Calculated properties

According to r2SCAN+rVV10, TlSn2Te3 (P-3m1) has a ρ of 7.10 g/cm3, an E_compound − E_competing phases of 6 meV per atom, a cohesion energy of 3.10 eV atom⁻¹ and a DOS(E_F) of 0.49 per eV per atom.
At the r²SCAN level, Gd4Te7 (Pban) shows a ρ of 7.46 g/cm3, an E_compound − E_competing phases of 37 meV per atom, a cohesion energy of 4.38 eV atom⁻¹ and a DOS(E_F) of 0.27 per eV per atom.
At the r²SCAN level, iron cobaltite (Imma) shows a ρ of 5.70 g/cm3, an E_compound − E_competing phases of 38 meV per atom and a cohesion energy of 5.06 eV atom⁻¹.
According to r²SCAN, Nb3Co (Pm-3n) has a ρ of 8.60 g/cm3, an E_compound − E_competing phases of 58 meV per atom, a cohesion energy of 6.02 eV atom⁻¹ and a DOS(E_F) of 0.64 per eV per atom.
According to r²SCAN, CaMgF4 (C2/c) has a ρ of 3.18 g/cm3, an E_compound − E_competing phases of 36 meV per atom and a cohesion energy of 5.22 eV atom⁻¹.
At the r2SCAN+rVV10 level, BaYAgTe3 (Cmcm) shows a ρ of 6.16 g/cm3, an E_compound − E_competing phases of -31 meV per atom and a cohesion energy of 4.35 eV atom⁻¹.
At the r²SCAN level, Zr5SiSb3 (P6_3/mcm) shows a ρ of 7.46 g/cm3, an E_compound − E_competing phases of -19 meV per atom, a cohesion energy of 5.41 eV atom⁻¹ and a DOS(E_F) of 0.42 per eV per atom.
According to r²SCAN, CaCdO2 (P4/mmm) has a ρ of 5.73 g/cm3 and an E_compound − E_competing phases of 2 meV per atom.
According to r²SCAN, TiCu2P (I41/amd) has a ρ of 6.73 g/cm3, an E_compound − E_competing phases of 27 meV per atom, a cohesion energy of 4.60 eV atom⁻¹ and a DOS(E_F) of 0.50 per eV per atom.
According to r²SCAN, Zr3Cu4Ga4 (Immm) has a ρ of 7.72 g/cm3, an E_compound − E_competing phases of -10 meV per atom, a cohesion energy of 4.48 eV atom⁻¹ and a DOS(E_F) of 0.31 per eV per atom.
According to r2SCAN+rVV10, Cu2CdSiTeSe3 (Cm) has a ρ of 5.61 g/cm3, an E_compound − E_competing phases of 18 meV per atom and a cohesion energy of 3.51 eV atom⁻¹.
At the r2SCAN+rVV10 level, Ag2HgSiTeSe3 (Cm) shows a ρ of 6.36 g/cm3, an E_compound − E_competing phases of 51 meV per atom and a cohesion energy of 3.05 eV atom⁻¹.
Experimentally, GeS2 (orthorhombic, Fdd2) has a density of 3.01 g/cm³ (298 K). Experimentally, GeS2 (phase not stated) has a cohesive energy of 3.63 eV per atom (heats of formation). According to r2SCAN+rVV10, germanium disulphide (R-3m) has a ρ of 3.82 g/cm3, an E_compound − E_competing phases of 114 meV per atom and a cohesion energy of 3.69 eV atom⁻¹.
At the r2SCAN+rVV10 level, Cu2HgGeTe3Se (Cm) shows a ρ of 6.68 g/cm3, an E_compound − E_competing phases of 14 meV per atom and a cohesion energy of 3.07 eV atom⁻¹.
According to r²SCAN, Mg2ZnAs2 (P3m1) has a ρ of 4.38 g/cm3, an E_compound − E_competing phases of 9 meV per atom and a cohesion energy of 2.73 eV atom⁻¹.
At the r²SCAN level, Zr3SiO8 (I-42m) shows a ρ of 5.53 g/cm3, an E_compound − E_competing phases of 47 meV per atom and a cohesion energy of 7.24 eV atom⁻¹.
According to r²SCAN, Hf2MoIr (Fm-3m) has a ρ of 15.34 g/cm3, an E_compound − E_competing phases of 12 meV per atom, a cohesion energy of 7.01 eV atom⁻¹ and a DOS(E_F) of 0.85 per eV per atom.
At the r²SCAN level, CaOsSi2 (Cmcm) shows a ρ of 6.48 g/cm3, an E_compound − E_competing phases of 133 meV per atom, a cohesion energy of 5.34 eV atom⁻¹ and a DOS(E_F) of 0.47 per eV per atom.
Experimentally, DyAlO3 (Pnma) has a density of 7.702 g/cm³ (perovskite, from unit-cell volume). According to r2SCAN+rVV10, DyAlO3 (Pnma) has a ρ of 7.84 g/cm3 and an E_compound − E_competing phases of -28 meV per atom.
According to r²SCAN, Sc2N (I4_1/amd) has a ρ of 3.60 g/cm3, an E_compound − E_competing phases of 68 meV per atom, a cohesion energy of 5.68 eV atom⁻¹ and a DOS(E_F) of 0.48 per eV per atom.
According to r²SCAN, TiV2C (Cmcm) has a ρ of 5.87 g/cm3, an E_compound − E_competing phases of 85 meV per atom, a cohesion energy of 5.85 eV atom⁻¹ and a DOS(E_F) of 0.69 per eV per atom.
According to r²SCAN, GeNbO4 (I41/amd) has a ρ of 5.53 g/cm3, an E_compound − E_competing phases of 216 meV per atom and a cohesion energy of 5.76 eV atom⁻¹.
According to r2SCAN+rVV10, AgAl2AsSe2 (I-4m2) has a ρ of 4.59 g/cm3, an E_compound − E_competing phases of 37 meV per atom and a cohesion energy of 3.84 eV atom⁻¹.
According to r²SCAN, TiMoTc2 (Fm-3m) has a ρ of 9.50 g/cm3, an E_compound − E_competing phases of -50 meV per atom, a cohesion energy of 6.11 eV atom⁻¹ and a DOS(E_F) of 0.32 per eV per atom.